Computed values

La₂Pt₅Si₂ in P4/mmm | TM | formation enthalpy: -1.00 eV per atom
Np₂Pt₂Tl in P4/mbm | MACE-MPA-0 (machine-learned potential) (remark: not the ground state) | elastic constant C44: 35.66 GPa | ν_H: 0.363 | v_L (polycrystal): 3.066 km s⁻¹ | transverse acoustic velocity v_T in polycrystalline form: 1.423 km s⁻¹ | θ_D from the mean sound velocity: 168.3 K
Sc₃NiZn₂ in P3̄m1, at a pressure of 12 GPa | PBEsol+DMFT | calculated energy band gap: 0.00 eV
TiIrCu₄ in F4̄3m, (001) in-plane biaxial strain of -1.2% | HSE06 hybrid DFT | atomic volume: 12.4 A^3/atom
GaAlAs2 in Pmm2 | HSE06 hybrid DFT | calculated energy band gap: 1.96 eV
NaCl in R3m, at the lattice parameters of AgCl | DFT (PBEsol) (remark: doubtful) | directional harmonic mean hole mass ⟨1/m_h*⟩⁻¹: 2.053 mₑ
L12 TiPt₃, uniaxial strain ∥ [001]: -1% | HSE06 hybrid DFT | calculated energy band gap: 0.00 eV
Sr₃PtAl₂InSb₂ in Amm2 | r2SCAN meta-GGA | ρ_calc: 5.944 g/cm³ | average nearest-neighbor distance ⟨d_NN⟩: 2.925 Å | lattice constant a: 4.492 Å | lattice parameter b: 13.00 Å | c lattice constant: 8.327 Å | avg. NN distance at the Sb site (9 neighbors): 3.288 Å
C₇H₈Se in P2₁, at a pressure of 1 GPa | DD-r2SCANH | calculated E_g^dir: 5.446 eV
Cu2ZnGeTe4 in I-42m, +2.25% shear strain between [001] and [100] | r2SCAN meta-GGA | calculated energy band gap: 0.00 eV
Mn₂Zn₂N in P4/mmm | r2SCAN meta-GGA (remark: doubtful: it relaxed to a cell whose proportions differ from the given one's by over 8%) | N(E) within ~0.2 eV of E_F: 0.499 states/eV per atom | electron spin polarization in an energy window around E_F: -66.67 % | largest atomic spin magnetic moment: 3.888 μB
Ru2NiSi2 in P3m1 | MACE-MPA-0 (machine-learned potential) | formation enthalpy: -0.05 eV per atom